Pt2Si (I4/mmm), unsupported 1.43-nm-thick nanosheet with (112) faces, made, thickness of 7 atomic planes by DFT-r2SCAN (remark: not checked against measurements) → energy per atom relative to the bulk crystal at 0 K 0.206 eV per atom, effective surface energy γ_eff at 0 K (excess energy per nominal area) 1.52 J/m²